{"compound": "P4132 Nb3Al2C(110)/Fm-3m Au(110) junction", "method": "r2SCAN+rVV10", "separation work [J/m^2]": 3.79, "d_min (film–substrate) [Å]": 2.50, "contact potential across the interface [eV]": -1.22}